Calculated properties

α-quartz SiO₂(101̄0) with a vicinal silanol density of 7.6 nm⁻², band of the Si-O stretch of OH bonded to Si (one mode per cell) at the reacting site before the step O-H* + SiMe3(NMe2) → O-SiMe3* + HNMe2, A_cell = 1.3 nm²
functional: r2SCAN+rVV10
average length of the stretching bonds: 1.636 angstrom
Cartesian interatomic force constant along the bond: 24.9 eV/Å²